Computed values

TiMoMn4 (F-43m), manganese-site iron (Fe_Mn), 1/16 substitution / PET-OMat-S (machine-learned potential) / substitutional energy: 0.1 eV
KSrSb (P63/mmc), Cs substituting for K, 1 in 16 / r²SCAN / a: 5.847 Å / lattice parameter c: 7.209 Å / average distance from the impurity site to the 14 nearest atoms: 3.830 Å / lattice volume change on a per-atom basis: 0.783 %
KCeSiS4 (P21), P substituting for S (site 2 of 4), 12.5% P / PBEsol / total magnetic moment per cell: 1 Bohr magnetons / largest local spin magnetic moment μ_spin: 0.566 Bohr magnetons
LiZnPO4 (I-4), (100) surface, 11.8 Å film / SCAN / E_vac − E_CBM: 3.6 eV